DFT results

| Compound | Space group | Functional | Result |
|---|---|---|---|
| Zr₂FeRh | P4/mmm | DFT-r2SCAN | average volume of zirconium atoms by Bader partitioning 14.1 Å3; average volume of iron atoms by Bader partitioning 17.9 Å3; average volume of rhodium atoms by Bader partitioning 22.3 Å3 |
| LiCe(BH₄)₃Cl | I4̄3m | DFT-r2SCAN | average volume of lithium atoms by Bader partitioning 3.6 Å3; average volume of cerium atoms by Bader partitioning 19.3 Å3; average volume of boron atoms by Bader partitioning 4.0 Å3; average volume of hydrogen atoms by Bader partitioning 11.1 Å3; average volume of chlorine atoms by Bader partitioning 30.7 Å3 |
| Li₂Tl₂Se₃S | C2 | r2SCAN+rVV10 | average volume of lithium atoms by Bader partitioning 3.7 Å3; average volume of thallium atoms by Bader partitioning 25.7 Å3; average volume of selenium atoms by Bader partitioning 37.8 Å3; average volume of sulfur atoms by Bader partitioning 34.5 Å3 |
| Tl₂CuGeBr₅ | Cmc2₁ | r2SCAN+rVV10 | average volume of thallium atoms by Bader partitioning 29.6 Å3; average volume of copper atoms by Bader partitioning 15.4 Å3; average volume of germanium atoms by Bader partitioning 18.3 Å3; average volume of bromine atoms by Bader partitioning 33.4 Å3 |
| CuRuO₄ | I4₁/a | r2SCAN+U+rVV10 | average volume of copper atoms by Bader partitioning 10.2 Å3; average volume of ruthenium atoms by Bader partitioning 10.5 Å3; average volume of oxygen atoms by Bader partitioning 11.9 Å3 |
| C2H4LiO5P | P21/c | r2SCAN+rVV10 | average volume of lithium atoms by Bader partitioning 3.0 Å3; average volume of hydrogen atoms by Bader partitioning 3.6 Å3; average volume of carbon atoms by Bader partitioning 7.8 Å3; average volume of phosphorus atoms by Bader partitioning 3.5 Å3; average volume of oxygen atoms by Bader partitioning 17.0 Å3 |
| CuAl₂(SeO₃)₄ | P2₁/c | r2SCAN+U+rVV10 | average volume of copper atoms by Bader partitioning 10.2 Å3; average volume of aluminum atoms by Bader partitioning 3.2 Å3; average volume of selenium atoms by Bader partitioning 15.7 Å3; average volume of oxygen atoms by Bader partitioning 14.0 Å3 |
| Ni2Al | Pnma | DFT-r2SCAN | average volume of nickel atoms by Bader partitioning 14.2 Å3; average volume of aluminum atoms by Bader partitioning 5.3 Å3 |
| Zr₂FeIn | P4/mmm | DFT-r2SCAN | average volume of zirconium atoms by Bader partitioning 16.6 Å3; average volume of iron atoms by Bader partitioning 18.9 Å3; average volume of indium atoms by Bader partitioning 26.2 Å3 |
| ScMoAl | Imma | DFT-r2SCAN | average volume of scandium atoms by Bader partitioning 11.9 Å3; average volume of molybdenum atoms by Bader partitioning 25.9 Å3; average volume of aluminum atoms by Bader partitioning 16.1 Å3 |
| Ra2PuN3 | Cmcm | DFT-r2SCAN | average volume of radium atoms by Bader partitioning 30.3 Å3; average volume of plutonium atoms by Bader partitioning 21.7 Å3; average volume of nitrogen atoms by Bader partitioning 17.3 Å3 |
| Ba₅Zn₄In | P4/mmm | DFT-r2SCAN | average volume of barium atoms by Bader partitioning 31.3 Å3; average volume of zinc atoms by Bader partitioning 36.8 Å3; average volume of indium atoms by Bader partitioning 44.6 Å3 |
| LiV2O5 | Pnma | r2SCAN+U | average volume of lithium atoms by Bader partitioning 3.3 Å3; average volume of vanadium atoms by Bader partitioning 7.3 Å3; average volume of oxygen atoms by Bader partitioning 14.9 Å3 |
| La₅S₈ | I4̄ | r2SCAN+rVV10 | average volume of lanthanum atoms by Bader partitioning 20.4 Å3; average volume of sulfur atoms by Bader partitioning 28.4 Å3 |
| Na₅CrBr₈ | Cmmm | r2SCAN+U+rVV10 | average volume of sodium atoms by Bader partitioning 9.4 Å3; average volume of chromium atoms by Bader partitioning 10.3 Å3; average volume of bromine atoms by Bader partitioning 40.5 Å3 |
| Sc₆ON₅ | C2/m | DFT-r2SCAN | average volume of scandium atoms by Bader partitioning 8.8 Å3; average volume of oxygen atoms by Bader partitioning 12.7 Å3; average volume of nitrogen atoms by Bader partitioning 14.0 Å3 |
| NbVFe | Imma | DFT-r2SCAN | average volume of niobium atoms by Bader partitioning 15.9 Å3; average volume of vanadium atoms by Bader partitioning 12.1 Å3; average volume of iron atoms by Bader partitioning 14.7 Å3 |
| La₂Fe₄Sb₅ | Cm | DFT-r2SCAN | average volume of lanthanum atoms by Bader partitioning 23.2 Å3; average volume of iron atoms by Bader partitioning 13.7 Å3; average volume of antimony atoms by Bader partitioning 31.0 Å3 |
| Y₂Ir₆B | Fm3̄m | DFT-r2SCAN | average volume of yttrium atoms by Bader partitioning 12.0 Å3; average volume of iridium atoms by Bader partitioning 18.1 Å3; average volume of boron atoms by Bader partitioning 5.6 Å3 |
| RbNaAgBi | P2₁/m | r2SCAN+rVV10 | average volume of rubidium atoms by Bader partitioning 30.1 Å3; average volume of sodium atoms by Bader partitioning 11.9 Å3; average volume of silver atoms by Bader partitioning 29.7 Å3; average volume of bismuth atoms by Bader partitioning 57.3 Å3 |
| CaInAlS₄ | Cmcm | DFT-r2SCAN | average volume of calcium atoms by Bader partitioning 13.4 Å3; average volume of indium atoms by Bader partitioning 19.0 Å3; average volume of aluminum atoms by Bader partitioning 5.3 Å3; average volume of sulfur atoms by Bader partitioning 32.9 Å3 |
| Fr₂RbAmCl₆ | Fm3̄m | r2SCAN+rVV10 | average volume of francium atoms by Bader partitioning 49.5 Å3; average volume of rubidium atoms by Bader partitioning 25.2 Å3; average volume of americium atoms by Bader partitioning 19.2 Å3; average volume of chlorine atoms by Bader partitioning 38.0 Å3 |
| RbTlGa2I4 | P2/m | r2SCAN+rVV10 | average volume of rubidium atoms by Bader partitioning 29.0 Å3; average volume of thallium atoms by Bader partitioning 34.7 Å3; average volume of gallium atoms by Bader partitioning 25.4 Å3; average volume of iodine atoms by Bader partitioning 50.8 Å3 |
| Y₂PdGa₂ | C2/m | DFT-r2SCAN | average volume of yttrium atoms by Bader partitioning 16.8 Å3; average volume of palladium atoms by Bader partitioning 24.8 Å3; average volume of gallium atoms by Bader partitioning 24.4 Å3 |